Computed values

We ran HSE on CdZnPbSe4 (I-4) (on the lattice of CdZnSnSe4) and found that its calculated energy band gap is 1.1 eV.

When Au1 Pb1 Zn2 (P4/mmm) (lattice fixed to that of AuZn2Ga) is calculated with HSE, the calculated energy band gap is 0.0 eV.